First-principles data

Crystal & Symmetry & Functional & Calculated band gap [eV] \\
\hline
Au4MgAs2 & P4_2/mnm, #136 & GGA-PBEsol & 0.0 \\